Computed values

Formula, Case, Functional, Remark, log10(r/s⁻¹) for barrier crossing per vacant site from the gas at 1 Torr and 25 °C, log10(r/s⁻¹) for barrier crossing per vacant site from the gas at 1 Torr and 250 °C, log10(r/s⁻¹) for barrier crossing per vacant site from the gas at 1 Torr and 600 °C, log₁₀ of the surface reaction rate constant k (s⁻¹) from the adsorbed state at 25 °C, log₁₀ of the surface reaction rate constant k (s⁻¹) from the adsorbed state at 250 °C, log₁₀ of the surface reaction rate constant k (s⁻¹) from the adsorbed state at 600 °C
a-SiO2 with 4.1 Si-CH3 groups/nm², "etch step (*O)2Si(CH3)2 + H2O(g) → (*O)Si(CH3)2(OH) + *OH (H2O breaking the Si-O back bond), central Si with r(Si–O) = 1.64, 1.65 Å and r(Si–C) = 1.84, 1.85 Å before reaction, scissile bond 1.64 Å, A_cell = 1.45 nm²", transition-state theory on HSE06-D3(BJ)//r2SCAN+rVV10 with a CCSD(T) cluster correction, r2SCAN+rVV10 missed its lab check on barriers; a higher saddle may lie on the way; may include the release of crowding strain; one patch of a glass that a learned potential made; one site of one small amorphous model, -19.7, -10.3, -5.2, -15.8, -4.1, 2.1